Calculated properties

Formula & Symmetry & System & Theory & Remark & Result \\
\hline
substitutional C at the Al site 4.9 Å below the Al/Sc-terminated Al$_{3}$Sc(111) surface & - & structural relaxation displaces carbon from the site & r²SCAN+rVV10 on rescaled rev-vdW-DF2 geometries & the same calculation in rev-vdW-DF2 missed its lab check on pure metals & substitution energy of C for Al (C referenced to gas-phase CH$_{4}$ minus 2 H$_{2}$, Al to solid Al) 3.55 eV \\
gas-phase reaction HCl + Si(NH2)(OSiH3)3 → NH3 + SiCl(OSiH3)3 & - & second reactant: a molecular model of an amino group on oxide; surface modeled: silicon oxynitride & transition-state theory with Eckart tunneling on ωB97M-V//ωB97X-D3(BJ) & not checked against measurements; overstated, as the saddle lies below the reactants & log₁₀ reaction probability per collision (100 °C, high-pressure limit) -6.5; log₁₀ reaction probability per collision (200 °C, high-pressure limit) -6.3; log₁₀ reaction probability per collision (300 °C, high-pressure limit) -6.1; log₁₀ reaction probability per collision (400 °C, high-pressure limit) -6.0 \\
bare, unpassivated (100) MgO & - & surface Mg atom (bonded to 5 O, and to O of the adsorbate; 0.1 Å above the adsorbate-free surface's top heavy atom; one of 2 alike) beside reacted acetic acid (split into C2H3O2 (on Mg) and H (on O)), coverage = 0.71/nm2 & r²SCAN+rVV10 & other products may be lower & length of the shortest magnesium–oxygen bond 2.03 angstrom; longest Mg–O bond length 2.30 angstrom; Mg–O bond length to the adsorbate 2.07 angstrom \\
RuH(PF$_{3}$)$_{2}$* → Ru(PF$_{3}$)$_{2}$* + H* on the Al-terminated RuAl(100) surface & - & - & harmonic transition-state theory on r²SCAN+rVV10//rev-vdW-DF2 & the same calculation in rev-vdW-DF2 missed its lab check on barriers & log10 k$_{f}$(200 °C) in s⁻¹ 4.6; log10 k$_{f}$(300 °C) in s⁻¹ 6.2; log10 k$_{f}$(400 °C) in s⁻¹ 7.3; log10 of the reverse reaction rate per site in s⁻¹ at unit coverages and 300 °C 10.7 \\
model of the native oxide film on cobalt, wurtzite CoO(0001) with bridging OH at a surface density of 5.7 nm⁻² & - & MoCl5 adsorbed on a full inhibitor layer of acetic acid (bound by AcOH + OH* → C2H3O2* + H2O; 5.7 per nm²), less one molecule per cell,, 1.40 nm² supercell & transition-state theory on rev-vdW-DF2//r²SCAN+rVV10 & not checked against measurements; it binds more strongly between the inhibitors; this method nearly closes the oxide's gap; with estimated vibrations & Arrhenius activation energy for molecular desorption (400 °C) 1.10 eV; base-10 logarithm of the rate constant for desorption of the intact molecule in s⁻¹ at 250 °C 6.4; base-10 logarithm of the rate constant for desorption of the intact molecule in s⁻¹ at 400 °C 8.8; base-10 logarithm of the rate constant for desorption of the intact molecule in s⁻¹ at 550 °C 10.3 \\
diamond-cubic Ge & Fd$\bar{3}$m & point defect $\mathrm{S_{Ge}}$, defect charge q = 0, n$_{def}$ = 1 × 10^20 cm^-3, T = 300 K, RTA solution & PBEsol (partly with r²SCAN force constants) + T-matrix and Boltzmann transport & the same calculation in r2SCAN missed its lab check; rough, as its electronic state depends on the k-points; the host's gap nearly or wholly closes in this functional; the force constants are rough & upper cutoff frequency for 50% of the cumulative phonon thermal conductivity 0.99 THz; phonon mean free path (MFP) at which cumulative κ reaches 50% of the total 530 nm \\
a vacancy of W in free-standing monolayer 2H-WTe2 & - & - & rev-vdW-DF2 & - & stable defect charge q (E$_{F}$ = midgap) 0.00 e \\
first activated complex formed when an aqueous HF$_{2}$⁻ ion breaks the silicon–nitrogen bond of the SiBN model compound Si(OH)$_{3}$-NHBH$_{2}$ & - & 3 further explicit waters, etchant at 1 mol/L, associative path; at this point: Si-F forms & B3LYP-D4/C-PCM & - & Si–N(leaving group) distance 1.743 angstrom; imaginary-mode frequency ν$_{i}$ (magnitude) 189 cm⁻¹; Si-F distance (forming bond) 2.293 angstrom; angle of the bond being formed to the leaving-group bond 79 deg \\
Si(100)-(2×1) passivated with one H per dimer atom (two per dimer) & - & etch step (*Si)2(*SiH)SiCl + Cl2(g) → (*Si)2SiCl2 + *SiHCl (Cl2 breaking the Si-Si dimer bond), 1.18 nm² surface cell & HSE06-D3(BJ)//r²SCAN+rVV10 with a ωB97M-V cluster correction & r2SCAN+rVV10 missed its lab check on barriers; a lower path may exist & E$_{a}$ from the adsorbed state 0.84 eV; transition state energy with respect to the separated reactants 0.56 eV; reverse reaction barrier 4.11 eV; E$_{a}$,overall (largest rise from any state to a later one) 0.84 eV \\
a-InGaZnO (In:Ga:Zn = 3:1:2) & - & O atom (bonded to 3 In and 1 Ga; 3.29 Å from the defect) at an O vacancy holding two H (charge 0; as two H on metals; the missing O was bonded to 2 In, 1 Ga and 1 Zn; nearest metals In at 2.1 Å, In at 2.1 Å, Ga at 2.3 Å, Zn at 2.8 Å and Ga at 3.3 Å) & HSE06 on r²SCAN geometries & such values missed their lab check; a learned potential made the glass; includes a lasting rearrangement of the glass & ¹⁷O C_Q -3.94 MHz \\
a-HfO$_{2}$ (6.7 OH/nm²) & - & reaction OH* + pyrrole → NC4H4* + H2O, 1.19 nm² periodic slab, gas held at 10 Pa & transition-state theory on r²SCAN+rVV10 & not checked against measurements; one patch of a glass that a learned potential made & Arrhenius activation energy for desorption of the gaseous product at 250 °C 0.98 eV; log10 A (s⁻¹) for desorption of the gaseous product at 250 °C 16.2; log10 of the first-order rate constant for desorption of the gaseous product in s⁻¹ at 250 °C 6.8 \\
O-vacancy defect near the interface of an amorphous HfO$_{2}$ film on amorphous In$_{2}$O$_{3}$ & - & 0.5 Å from interface 2 in a-In$_{2}$O$_{3}$, coordinated by 1 Hf and 2 In & TASK & one site in one model; shallow levels aren't counted; a nearby site is lower; a lower state of another sort isn't counted; a lower structure may be missing & Fermi-level-independent charge state in the band gap of amorphous In$_{2}$O$_{3}$ 2 e \\
Rh(CH$_{3}$CH(CH$_{2}$)CH$_{3}$)Cl$_{2}$* on Al–Rh-terminated RhAl(110) & - & - & rev-vdW-DF2 & - & q$_{Bader}$(ads) -1.23 e; Δφ on adsorption at 1.01 nm² per adsorbate -0.21 eV; wavenumber of the stiffest harmonic adsorbate mode 3035 cm⁻¹ \\
aqueous [BiCl(H2O)7]²⁺ & - & dodecahedral, singlet & B3LYP-D4/C-PCM with no outer waters & - & largest harmonic vibrational wave number ν̃ 3830 cm⁻¹ \\
pristine Mo(110) & - & reaction C4H7O* + H2 → butanal + H* at a full inhibitor layer of butanal (bound by butanal → C4H7O* + ½ H2; 5.9 per nm²), 1.54 nm² supercell & rev-vdW-DF2//r²SCAN+rVV10 & r2SCAN+rVV10 missed its lab check on layers' densities and losses; a lower path may exist; the reference surface relaxed to a lower form; the saddle may be that of another motion & E$_{TS}$ relative to the separated reactants 0.88 eV; highest barrier measured from an on-path minimum 0.92 eV \\
bare Ir(111) & - & intact adsorbed Ti(NMe2)4, coverage 0.98 per nm² & r²SCAN on r²SCAN+rVV10 geometries & - & electron work function (EWF) with adsorbate 3.40 eV \\